Calculated properties

Compound; Space group; Functional; Remark; E_f [eV/atom]
Cs2IrCl4Br2; I4/mmm; rMS-RPBEl; doubtful: it includes the strain energy of another functional's geometry; -1.04
Ag3Hg2In3Te6Se2; P1; PBEsol; -; -0.22